Computed values

## ErCuSi (P6_3/mmc, hexagonal)
r²SCAN results
remark: 4f levels left out
calculated band-gap energy: 0.00 eV

## Li2WO4 (I-42d)
HSE results
calculated band-gap energy: 6.53 eV
measured: Li2WO4 (R-3): optical gap = 3.5 eV (indirect allowed Tauc fit, UV-Vis Kubelka-Munk Tauc plot)

## BeB2O4 (Cc)
HSE results
calculated band-gap energy: 9.77 eV

## CuHgGaSe3 (C2221)
HSE results
calculated band-gap energy: 0.67 eV